Simulation summary

r2SCAN+U+rVV10 run on Ni(CO₃)(O₂) in P1, #1 finished: nearest neighbours (O–O) = 1.21 Å, nearest neighbours (C–O) = 1.26 Å, nearest neighbours (Ni–O) = 2.01 Å
r2SCAN run on SrCa2Zn in Immm finished: nearest neighbours (Ca–Zn) = 3.09 Å, nearest neighbours (Sr–Zn) = 3.57 Å
r2SCAN+rVV10 run on Cs₈Au₃Br₄ in C2/m, #12 finished: nearest neighbours (Cs–Br) = 3.58 Å, nearest neighbours (Cs–Au) = 3.59 Å
r2SCAN+rVV10 run on Ca6NiAs2 in P-62m finished: nearest neighbours (Ca–Ni) = 2.96 Å, nearest neighbours (Ca–As) = 3.00 Å
r2SCAN run on La₂Ga in Immm, #71 finished: nearest neighbours (La–La) = 3.16 Å, nearest neighbours (La–Ga) = 3.26 Å
r2SCAN+rVV10 run on Ba₂As in Fm3̄m, #225 finished: nearest neighbours (Ba–As) = 3.38 Å
r2SCAN run on Ca₅In₂N₄ in Cmce, #64 finished: nearest neighbours (In–N) = 2.15 Å, nearest neighbours (Ca–N) = 2.36 Å
r2SCAN+rVV10 run on IrMoTe4 in P1 finished: nearest neighbours (Mo–Te) = 2.59 Å, nearest neighbours (Ir–Te) = 2.63 Å
r2SCAN run on Zr₅TiNi₆ in C2/m, #12 finished: nearest neighbours (Ti–Ni) = 2.46 Å, nearest neighbours (Zr–Ni) = 2.59 Å
r2SCAN+rVV10 run on Ba₅P₃ in P6₃/mcm, #193 finished: nearest neighbours (Ba–P) = 3.20 Å
r2SCAN run on ScPuNSe₂ in P4/nmm, #129 finished: nearest neighbours (Pu–N) = 2.25 Å, nearest neighbours (Sc–Se) = 2.52 Å
r2SCAN run on Ba₁₂Pd₆Sn in Im3̄, #204 finished: nearest neighbours (Pd–Pd) = 2.75 Å, nearest neighbours (Ba–Pd) = 3.15 Å, nearest neighbours (Ba–Sn) = 4.07 Å
r2SCAN+rVV10 run on C₄₄H₂₈LiN₄ in P1̄, #2 finished: nearest neighbours (C–H) = 1.08 Å, nearest neighbours (C–C) = 1.36 Å, nearest neighbours (C–N) = 1.36 Å, nearest neighbours (Li–N) = 2.03 Å
r2SCAN+rVV10 run on CsSrNpBr₆ in Cc, #9 finished: nearest neighbours (Np–Br) = 2.89 Å, nearest neighbours (Sr–Br) = 3.06 Å, nearest neighbours (Cs–Br) = 3.47 Å
r2SCAN+rVV10 run on Ba4AsP in P4/mmm finished: nearest neighbours (Ba–P) = 3.32 Å, nearest neighbours (Ba–As) = 3.37 Å
r2SCAN run on Cs2PoF7 in C2/c finished: nearest neighbours (Po–F) = 2.10 Å, nearest neighbours (Cs–F) = 2.96 Å
r2SCAN run on Ca5Ge2Sb in I4/mcm finished: nearest neighbours (Ge–Ge) = 2.66 Å, nearest neighbours (Ca–Ge) = 3.08 Å, nearest neighbours (Ca–Sb) = 3.33 Å
r2SCAN run on SrLaZn in I4mm, #107 finished: nearest neighbours (La–Zn) = 3.16 Å, nearest neighbours (Sr–Zn) = 3.38 Å
r2SCAN run on CrAs₂F in P1̄, #2 finished: nearest neighbours (Cr–F) = 1.91 Å, nearest neighbours (As–As) = 2.39 Å
r2SCAN+U+rVV10 run on Mn(CO3)(O2) in P1 finished: nearest neighbours (O–O) = 1.22 Å, nearest neighbours (C–O) = 1.26 Å, nearest neighbours (Mn–O) = 2.10 Å
r2SCAN run on Sr₇Y₆F₃₁ in R3, #146 finished: nearest neighbours (Y–F) = 2.23 Å, nearest neighbours (Sr–F) = 2.47 Å
r2SCAN run on NaCu3F8 in C2/m finished: nearest neighbours (Cu–F) = 1.91 Å, nearest neighbours (Na–F) = 2.23 Å
r2SCAN+rVV10 run on Ba₃AgU₂S₉ in P3m1, #156 finished: nearest neighbours (U–S) = 2.47 Å, nearest neighbours (Ag–S) = 2.58 Å, nearest neighbours (Ba–S) = 3.43 Å
r2SCAN run on NiAu₄ in C2/m, #12 finished: nearest neighbours (Ni–Au) = 2.62 Å
r2SCAN+rVV10 run on La₆PtCl₁₁ in C2/m, #12 finished: nearest neighbours (La–Pt) = 2.71 Å, nearest neighbours (La–Cl) = 2.86 Å
r2SCAN+rVV10 run on Ba₅Ga₂N₄ in Cmce, #64 finished: nearest neighbours (Ga–N) = 1.93 Å, nearest neighbours (Ba–N) = 2.71 Å
r2SCAN+rVV10 run on Rb₅HfS₄ in Pmmn, #59 finished: nearest neighbours (Hf–S) = 2.40 Å, nearest neighbours (Rb–S) = 3.29 Å
r2SCAN+rVV10 run on Ba₇SeS₅ in Cmcm, #63 finished: nearest neighbours (Ba–S) = 3.07 Å, nearest neighbours (Ba–Se) = 3.34 Å
r2SCAN+rVV10 run on Y₃IrTe₂ in Immm, #71 finished: nearest neighbours (Y–Ir) = 2.73 Å, nearest neighbours (Y–Te) = 3.08 Å
r2SCAN+rVV10 run on Rb₈I₃Br₄ in C2/m, #12 finished: nearest neighbours (Rb–Br) = 3.45 Å, nearest neighbours (Rb–I) = 3.54 Å